Calculated properties

| crystal | space group | system | method | remark | result |
|---|---|---|---|---|---|
| monoclinic hafnium(IV) oxide | - | Cu interstitial (Cu_i), μ_tot(q = 0) = 1 μB, μ_tot(q = -1) = 0 μB | DD-r2SCAN | one charge is never the lowest (negative U) | transition level above valence band (0/-1) 5.26 eV; transition level below conduction band (0/-1) 1.32 eV |
| orthorhombic disilicon dinitride oxide (Si2N2O) | Cmc21 | Si vacancy defect (Vac_Si), spin-polarized, total moment 1 μB at charge state -1 and 0 μB at charge state -2, not the lowest-energy structure but a metastable one at charge state -1 | hybrid DFT (HSE06) | one charge is never the lowest (negative U) | transition level above valence band (-1/-2) 2.19 eV; transition level below conduction band (-1/-2) 4.40 eV |